Computed values

When ScCuSn (111) (F$\bar{4}$3m) is calculated with r²SCAN, the E$_{surf}$ is 1.6 J m⁻². When SrCu$_{2}$O$_{4}$ (011) (Fmmm) is calculated with r2SCAN+rVV10, the E$_{surf}$ is 0.6 J m⁻². We ran r2SCAN+rVV10 on the (010) surface of WTe5 (Cmcm) and found that its E$_{surf}$ is 0.2 J m⁻². When CsAu$_{2}$Zn$_{2}$ (103) (I4/mmm) is calculated with r²SCAN (remark: perhaps lowered by a distortion), the E$_{surf}$ is 0.3 J m⁻². We ran r²SCAN on Li$_{2}$CuSb (112) (P4/nmm) and found that its E$_{surf}$ is 0.5 J m⁻². When MnPtO$_{4}$ (301) (I4$_{1}$md) is calculated with r²SCAN (remark: may be polar), the E$_{surf}$ is 1.7 J m⁻². We ran r²SCAN on the (010) surface of Co6NiCuB4 (Pm) and found that its E$_{surf}$ is 2.6 J m⁻². When Rb$_{6}$Cr$_{7}$Te$_{10}$ (140) (Amm2) is calculated with r²SCAN, the E$_{surf}$ is 0.2 J m⁻². We ran GGA-PBEsol on the (02-21) surface of CuPdTe2 (P-3m1) and found that its E$_{surf}$ is 0.5 J m⁻². When PbZnO$_{2}$ (102) (Pbca) is calculated with r²SCAN, the E$_{surf}$ is 0.5 J m⁻². When the (100) surface of SrZn2Sb2 (Pnma) is calculated with r2SCAN+rVV10, the E$_{surf}$ is 0.6 J m⁻². We ran r²SCAN on ordered Mg$_{0.5}$Hg$_{0.5}$SiAs$_{2}$ (110) (I$\bar{4}$) and found that its E$_{surf}$ is 0.6 J m⁻². We ran r²SCAN on V$_{2}$Mo (12$\bar{3}$1) (P$\bar{3}$m1) and found that its E$_{surf}$ is 3.1 J m⁻². We ran r²SCAN on ordered Na$_{0.5}$Li$_{1.5}$BeF$_{4}$ (211) (Ima2) and found that its E$_{surf}$ is 0.3 J m⁻². When the (100) surface of CuBe2GaTe4 (I-4) is calculated with r²SCAN, the E$_{surf}$ is 0.7 J m⁻². When MgPt$_{2}$Be$_{2}$ (210) (P4$_{2}$/mnm) is calculated with GGA-PBEsol, the E$_{surf}$ is 1.7 J m⁻². When CaAs$_{2}$O$_{6}$ (2$\bar{1}$$\bar{1}$2) (P$\bar{3}$1m) is calculated with r2SCAN+rVV10, the E$_{surf}$ is 1.1 J m⁻². We ran r²SCAN on ordered ScGa$_{0.5}$Al$_{0.5}$ (100) (Amm2) and found that its E$_{surf}$ is 1.4 J m⁻². When the (01-15) surface of HgInPSe (R3m) is calculated with r2SCAN+rVV10 (remark: may be polar), the E$_{surf}$ is 0.7 J m⁻². We ran r2SCAN+rVV10 on the (310) surface of (SF3)(BF4) (I-42m) and found that its E$_{surf}$ is 0.1 J m⁻². We ran r²SCAN on the (151) surface of Ta5W4B2 (Cmmm) and found that its E$_{surf}$ is 3.5 J m⁻². When Ti$_{6}$Si$_{2}$B (21$\bar{3}$1) (P$\bar{6}$2m) is calculated with r²SCAN, the E$_{surf}$ is 2.5 J m⁻². When the (101) surface of Cs2TlSb7 (P-1) is calculated with r2SCAN+rVV10 (remark: perhaps lowered by a distortion), the E$_{surf}$ is 0.1 J m⁻². We ran r²SCAN on the (010) surface of InGa3O6 (Cm) and found that its E$_{surf}$ is 1.6 J m⁻².